{"formula": "adsorbate-free Pt(111)", "case": "reaction OH* → O* + H* (ligand's decomposition on a metal; following H2O → OH* + H), 1.07 nm² surface cell", "xc": "r2SCAN+rVV10", "remark": "its electronic state is in doubt", "Bader charge on the reacting O atom in the transition state [e]": -0.71, "Bader charge on the reacting H atom in the transition state [e]": 0.19}